Simulation summary

Within DD-r2SCANH with spin-orbit coupling, Mg3 Se1 Te2 (space group Cc, #9) is found to have a DD-r2SCANH minimum direct gap minus fundamental gap of 0.00 eV.